{"formula": "cubic MgRuCuSn", "sg": "No. 216", "xc": "HSE06", "volume [A^3/atom]": 15.6}
{"formula": "rhombohedral ordered Sn0.25Ge0.75S0.25Se0.75", "sg": "No. 160", "xc": "PBEsol", "volume [A^3/atom]": 22.2}
{"formula": "Al3AsSb2", "sg": "I-4m2", "case": "-2.4% biaxial strain in the (001) plane", "xc": "PET-OMAD-S+D3(BJ) (machine-learned potential)", "volume [A^3/atom]": 25.5}
{"formula": "tetragonal MnFeAl", "sg": "No. 129", "xc": "PBEsol", "volume [A^3/atom]": 11.4}